formula & space group & case & method & remark & calculated band gap [eV] \\
\hline
In3GaTe2Se2 & F222 & - & WC & - & 0.00 \\
Ga$_{3}$InS$_{2}$Se$_{2}$ & P3m1 & +3% (0001) biaxial strain & HSE06@PBE & - & 1.00 \\
CuSnAl2S5 & P3m1 & at 8 GPa & r²SCAN+rVV10 & - & 0.00 \\
F$_{3}$Lu & P$\bar{3}$c1 & +3.6% [0001] uniaxial strain, lateral dimensions fixed & DFT-PBE & - & 7.94 \\
InNbO$_{4}$ & P$\bar{4}$m2 & - & DFT (LDA) & - & 1.98 \\
KLiNb$_{2}$O$_{6}$ & R3 & -2% (0001) biaxial strain & HSE06@PBE & - & 6.03 \\
KNaH2O2 & Pm & on the lattice of RbNaH2O2 & HSE06@PBE & - & 4.37 \\
InO$_{6}$Sc$_{2}$Y & R3 & - & GW (G0W0 from PBE) & - & 5.17 \\
HfMoS$_{4}$ & Pm & -1% (001) biaxial strain & PBE+D3(BJ) & - & 0.00 \\
LuGaO3 & P3m1 & -3.6% biaxial strain in the (0001) plane & GW (G0W0 from PBE) & doubtful & 0.35 \\
Sb$_{2}$SiZn & P3m1 & - & vdW-DF-cx & - & 0.00 \\
BrHg$_{2}$I & I4mm & +3% (110) biaxial strain & PBE0@PBE & - & 2.94 \\